Calculated properties

monoclinic AgKMgO4Si (Pc) by DFT (r2SCAN) -> ΔHf -2.3 eV/atom
cubic Ac3Au3Sb4 (I-43d) by DFT (r2SCAN) -> ΔHf -1.1 eV/atom
orthorhombic Cs2MgTe2 (Ibam) by r²SCAN+rVV10 -> ΔHf -1.3 eV/atom
tetragonal O4Sr2Ta (I4/mmm) by r²SCAN+rVV10 -> ΔHf -3.1 eV/atom
CdAlSbSe (R3m) by DFT (r2SCAN) -> ΔHf -0.5 eV/atom
beta-Fe2Mo3O12 by DFT (r2SCAN) -> ΔHf -2.0 eV/atom [measured: Fe2Mo3O12 (P21/c): formation enthalpy -2937 kJ/mol]
Ba9MnSn8Ge9 (R3m) by DFT (r2SCAN) -> ΔHf -0.6 eV/atom
trigonal CF2N2Sr2 (P-3m1) by r²SCAN+rVV10 -> ΔHf -2.4 eV/atom
orthorhombic Ni2Rh3Ta10 (Pnnm) by DFT (r2SCAN) -> ΔHf -0.3 eV/atom
rhombohedral H2N2Sc3 (R-3m) by DFT (r2SCAN) -> ΔHf -1.6 eV/atom
orthorhombic BaO7Si3 (Ama2) by DFT (r2SCAN) -> ΔHf -3.1 eV/atom
trigonal Ba2MgO6Te (P-3m1) by DFT (r2SCAN) -> ΔHf -2.5 eV/atom
cubic Ba2O6RhTa (Fm-3m) by DFT (r2SCAN) -> ΔHf -2.7 eV/atom
NiAs-type PV (P6_3/mmc) by DFT (r2SCAN) -> ΔHf -0.9 eV/atom [measured: formation enthalpy -255.2 kJ/mol, or -1.322 eV/atom (298 K, relative to red phosphorus)]
monoclinic AlLi4S8SbZn2 (C2) by r²SCAN+rVV10 -> ΔHf -1.1 eV/atom
hexagonal OPb3Zr5 (P6_3/mcm) by DFT (PBEsol) -> ΔHf -0.9 eV/atom
monoclinic As2K3S22Sm5Sr16 (Cm) by r²SCAN+rVV10 -> ΔHf -2.3 eV/atom
tetragonal CdIn2Te4 (P-42m) by r²SCAN+rVV10 -> ΔHf -0.5 eV/atom
orthorhombic BaCuScSe3 (Cmcm) by hybrid DFT (HSE06) -> ΔHf -1.7 eV/atom
monoclinic IOSc (P2_1/c) by hybrid DFT (HSE06) -> ΔHf -2.7 eV/atom
monoclinic MoN6Sc2Zr3 (C2/m) by DFT (PBEsol) -> ΔHf -1.8 eV/atom
orthorhombic Se8ThY6 (Cmmm) by DFT (r2SCAN) -> ΔHf -2.0 eV/atom
ZrIr (Pm-3m) by DFT (r2SCAN) -> ΔHf -0.8 eV/atom
hexagonal CNV2 (P6_3/mmc) by DFT (r2SCAN) -> ΔHf -0.9 eV/atom